AlGeP in #156
functional: r2SCAN
strongest IR peak position: 429 cm⁻¹
integrated molar absorption coefficient of the strongest IR band: 534 km/mol
total integrated IR intensity: 1057 km/mol
ωLO,max: 473 cm⁻¹

CF-type CaAl2O4
functional: r2SCAN
strongest IR peak position: 446 cm⁻¹
integrated molar absorption coefficient of the strongest IR band: 1102 km/mol
total integrated IR intensity: 5509 km/mol
ωLO,max: 812 cm⁻¹

Rb3Au3Sb2 in #166
functional: r2SCAN+rVV10 and r2SCAN
strongest IR peak position: 156 cm⁻¹
integrated molar absorption coefficient of the strongest IR band: 165 km/mol
total integrated IR intensity: 430 km/mol
ωLO,max: 195 cm⁻¹

MgNiAl4O8 in #160
functional: r2SCAN+U and HSE06
strongest IR peak position: 484 cm⁻¹
integrated molar absorption coefficient of the strongest IR band: 2482 km/mol
total integrated IR intensity: 9785 km/mol
ωLO,max: 847 cm⁻¹

SrP8N14 in #63
functional: r2SCAN
strongest IR peak position: 1087 cm⁻¹
integrated molar absorption coefficient of the strongest IR band: 3982 km/mol
total integrated IR intensity: 32510 km/mol
ωLO,max: 1579 cm⁻¹

La3Cu3Sb4 in #220
functional: r2SCAN
strongest IR peak position: 133 cm⁻¹
integrated molar absorption coefficient of the strongest IR band: 928 km/mol
total integrated IR intensity: 1322 km/mol
ωLO,max: 170 cm⁻¹

CrZrNbO6 in #102
functional: r2SCAN+U and HSE06
strongest IR peak position: 266 cm⁻¹
integrated molar absorption coefficient of the strongest IR band: 3436 km/mol
total integrated IR intensity: 14507 km/mol
ωLO,max: 797 cm⁻¹

ZnGaAsS in #160
functional: r2SCAN
strongest IR peak position: 241 cm⁻¹
integrated molar absorption coefficient of the strongest IR band: 375 km/mol
total integrated IR intensity: 1065 km/mol
ωLO,max: 350 cm⁻¹